Computed values

Within r2SCAN+rVV10, the rhombohedral Mg4CdSe5 (11-23) surface [R3m] (remark: may be polar) is found to have a specific surface energy of 0.71 J m-2.